At the PBE+D3(BJ) level, InSbTe3 [C2/m, no. 12] shows a lattice constant a of 19.83 Å, a lattice constant b of 4.290 Å, a lattice constant c of 7.309 Å, a density of 6.678 g/cm³, a mean distance to the nearest neighbour of 2.975 Å and a β of the conventional cell of 97.88 °.
At the DFT-PBEsol level, a (11-20)-oriented surface of NiAs-type CrTe [P6_3/mmc, no. 194] (10.1 Å slab) shows a net moment of 1.7 μB per atom.
According to SevenNet-0 (machine-learned potential), the (100) surface of PdNi4 [C2/m] (10.8 Å film) has a surface energy of 1.6 J/m².
At the DFT-PBEsol level, Ca3Au [Pnma, no. 62] shows a density of states within about 0.4 eV of the Fermi level of 0.847 states/eV per atom.
At the DFT-PBE level, MgCuIn4S8 [F-43m, no. 216] (remark: doubtful: it includes the strain energy of another functional's geometry) shows an energy of mixing from CuIn2S4 and MgIn2S4 in the I41/amd structure of 5.646 meV/atom.
At the DFT-HSE06 level, a sheet of 1T-HfS2 [P-3m1] (1 layer) shows an electron affinity of 4.9 eV.
At the DFT-PBE level, a (110)-oriented surface of ordered Hf0.5Ti0.5N [P4/mmm, no. 123] (6.6 Å slab) shows a surface energy of 1.3 J/m².
According to DFT-PBEsol, ScNbSi4 [I4/mmm, no. 139] has a density of states within about 0.4 eV of the Fermi level of 0.530 states/eV per atom.
According to MACE-MPA-0+D3(BJ) (machine-learned potential), Hf3ZrP4I4 [P3m1, no. 156] has an elastic constant C44 of 2.62 GPa, a highest zone-centre vibration of the computed cell of 308.8 cm⁻¹, an energy of mixing from ZrPI and HfPI in the P3m1 structure of -4.563 meV/atom and a Poisson's ratio (Hill average) of 0.297.
According to PET-OMat-S (machine-learned potential), WMoIn2As2 [C2/m, no. 12] has an energy of formation of 0.3 eV per atom.
At the HSE06@PBE level, a (100)-oriented surface of In2GaP3 [I-4m2, no. 119] (4.0 Å slab) shows a calculated smallest direct gap of 2.274 eV.
According to PBEsol+D3, the (11-20) surface of Na3Cl2Br [P-6m2] (4.0 Å film) has an electron affinity of 1.4 eV.